Computed values

r2SCAN+SOC predicts that Li2HfBr6 in P-31m has a bandgap (r2SCAN, SOC included) of 3.40 eV.

r2SCAN+SOC gives C₁₂H₁₂F₅NO₄Ti in P1̄, no. 2 a bandgap (r2SCAN, SOC included) of 3.02 eV.

r2SCAN+SOC gives C₇H₇ClO₂S in P2₁/c, no. 14 a bandgap (r2SCAN, SOC included) of 3.97 eV.

r2SCAN+SOC gives K₂P in R3̄m, no. 166 a bandgap (r2SCAN, SOC included) of 0.39 eV.

r2SCAN+SOC gives RbAgO in I4/mmm, no. 139 a bandgap (r2SCAN, SOC included) of 1.85 eV.

r2SCAN+SOC predicts that Sb(HF₂)F₄ in C2/m, no. 12 has a bandgap (r2SCAN, SOC included) of 5.29 eV.

r2SCAN+SOC gives aluminum chloride in R3̄, no. 148 a bandgap (r2SCAN, SOC included) of 6.03 eV.

r2SCAN+SOC gives Pb₄SnTeS₄ in R3m, no. 160 a bandgap (r2SCAN, SOC included) of 0.07 eV.

r2SCAN+SOC predicts that Mg₂CdS₃ in Fdd2, no. 43 has a bandgap (r2SCAN, SOC included) of 3.06 eV.

r2SCAN+SOC predicts that InAsO₃ in R3m, no. 160 has a bandgap (r2SCAN, SOC included) of 3.40 eV.

r2SCAN+SOC predicts that C17H19ClN2Ti in P-1 has a bandgap (r2SCAN, SOC included) of 1.62 eV.

r2SCAN+SOC gives LiZrIrPb in F4̄3m, no. 216 a bandgap (r2SCAN, SOC included) of 1.51 eV.

r2SCAN+SOC gives KTlGa₂Cl₈ in R3̄, no. 148 a bandgap (r2SCAN, SOC included) of 5.17 eV.

r2SCAN+SOC predicts that CsK₂InBr₄ in P2/m, no. 10 has a bandgap (r2SCAN, SOC included) of 3.43 eV.

r2SCAN+SOC gives BaCl2F8 in I-4 a bandgap (r2SCAN, SOC included) of 3.97 eV.

r2SCAN+SOC predicts that RbCd₂F₅ in Immm, no. 71 has a bandgap (r2SCAN, SOC included) of 4.18 eV.

r2SCAN+SOC gives Ba₄CaF₁₀ in I4/m, no. 87 a bandgap (r2SCAN, SOC included) of 7.33 eV.

r2SCAN+SOC gives Cs₄BeBi₂ in R3̄m, no. 166 a bandgap (r2SCAN, SOC included) of 0.85 eV.

r2SCAN+SOC gives Bi₄CdSe₇ in P3̄m1, no. 164 a bandgap (r2SCAN, SOC included) of 0.12 eV.

r2SCAN+SOC predicts that C12H12O3SeW in P-1 has a bandgap (r2SCAN, SOC included) of 2.21 eV.

r2SCAN+SOC predicts that C₃H₆ClN₃O₄ in Cmc2₁, no. 36 has a bandgap (r2SCAN, SOC included) of 2.59 eV.

r2SCAN+SOC gives Ac₃PaP₂N₈ in P3̄m1, no. 164 a bandgap (r2SCAN, SOC included) of 1.75 eV.

r2SCAN+SOC gives Pb₃SnBr₈ in R3̄m, no. 166 a bandgap (r2SCAN, SOC included) of 2.04 eV.

r2SCAN+SOC gives Tl₃Y(BO₃)₂ in P3̄m1, no. 164 a bandgap (r2SCAN, SOC included) of 2.41 eV.